Ge2 Ni1 Ru1 (space group P4/mmm) by DFT (r2SCAN) → calculated energy band gap 0.00 eV
TiGe2 (space group P6222) by r2SCAN+SOC → density of states N(E) averaged over approximately EF ± 0.2 eV 0.432 states/eV per atom
CaRhN (space group P42/mmc) by DFT-PBEsol → density of states N(E) averaged over approximately EF ± 0.4 eV 0.448 states/eV per atom
ordered ZrAl0.5In0.5 (space group I4/mmm) by MACE-MPA-0 (machine-learned potential) → volume per atom 20.7 A^3/atom
Ag4 In1 Sn1 (space group C2/m), constrained to the AuAg4Sn lattice by DFT (r2SCAN) → lowest zone-center optical phonon frequency (negative if imaginary) 61.35 cm^-1
Au2 Mg1 Se4 (space group I4_1/a) by MACE-MPA-0 (machine-learned potential) → volume per atom 23.2 A^3/atom
Ag1 Sr2 (space group Pnnm), 1 GPa by DFT-PBEsol → lowest zone-center optical phonon frequency (negative if imaginary) 36.97 cm^-1
Nb1 O5 Sb1 (space group P4/n) by DFT-PBEsol → lowest zone-center optical phonon frequency (negative if imaginary) 69.03 cm^-1, direction-averaged optical dielectric constant 4.950, directionally averaged long-wavelength refractive index 2.225
H3 Li1 O2 (space group C2/m) by DFT (r2SCAN) (remark: doubtful: it includes the strain energy of another functional's geometry) → heat of formation -1.38 eV atom⁻¹ [expt.: formation enthalpy = -788.3 kJ/mol (298 K)]
Mo1 Pt4 (space group I4/m), biaxially strained by +0.5% in the (001) plane by DFT (r2SCAN) → lowest zone-center optical phonon frequency (negative if imaginary) 110.8 cm^-1
C4 Nb3 Zr3 (space group C2) by DFT-PBEsol → volume per atom 13.8 A^3/atom
ordered In0.25Ga0.75P (space group P3m1), biaxially strained by -1.2% in the (10-10) plane by DFT (r2SCAN) (remark: doubtful) → direction-averaged optical dielectric constant 9.225, directionally averaged long-wavelength refractive index 3.037
ordered Ca2SiSe3.5S0.5 (space group Pm), biaxially strained by +0.8% in the (100) plane by DFT-PBEsol → strain energy per atom 0.622 meV atom⁻¹, average in-plane normal stress (+ tensile, − compressive) 0.500 GPa
Ag1 Cs1 Se1 (space group P6_3/mmc) by BEEF-vdW → electron effective mass m* 0.07 mₑ
SrYAgSe3 (space group Cmcm) by DFT-PBEsol → volume per atom 24.6 A^3/atom
Al3Cu2 (space group I4/mmm), at 4 GPa by AM05 → density of states N(E) averaged over approximately EF ± 0.2 eV 0.338 states/eV per atom
As2 Ga4 N1 P1 (space group I-42m) by PET-OMat-S (machine-learned potential) → average κL at 300 K 25.34 W/(m K), κph(300 K) perpendicular to the c axis 26.82 W/(m K), lattice thermal conductivity parallel to c (300 K) 22.38 W/(m K), isotopically pure lattice thermal conductivity κ_pure at 300 K, averaged over x, y and z 25.85 W/(m K)
Co1 Nb2 (space group I4/mcm) by DFT (r2SCAN) (remark: without LO-TO splitting) → maximum zone-center phonon frequency (no LO-TO splitting) 313 cm^-1
Ta2GaC MAX phase (space group P6_3/mmc) by MACE-MPA-0 (machine-learned potential) → volume per atom 14.4 A^3/atom
Bi1 O3 Sc1 (space group Cc), under biaxial strain of +3% in the (100) plane, other dimensions fixed by DFT (r2SCAN) → lowest zone-center optical phonon frequency (negative if imaginary) 53.75 cm^-1, direction-averaged optical dielectric constant 5.044, directionally averaged long-wavelength refractive index 2.246
Br2 Cs1 I4 In2 Y1 (space group P1) by DFT-PBEsol → lowest zone-center optical phonon frequency (negative if imaginary) 24.44 cm^-1, direction-averaged optical dielectric constant 4.454, directionally averaged long-wavelength refractive index 2.111
As1 Ca1 P3 Pd2 (space group Imm2), biaxially strained by +1.2% in the (001) plane by BEEF-vdW → strain energy per atom 2.931 meV atom⁻¹, average in-plane normal stress (+ tensile, − compressive) 1.889 GPa
Be1 Hg2 Se5 Zn2 (space group I-4m2), ε_[100] = -1.2%, uniaxial by hybrid DFT (HSE06) → calculated lowest direct band-gap energy E_dir 1.308 eV, strain energy per atom 0.753 meV atom⁻¹, longitudinal stress in uniaxial tension (+) or compression (−) -0.838 GPa
Au3 Mg4 Pt1 Sb4 (space group P-43m) by DFT-PBEsol → volume per atom 21.8 A^3/atom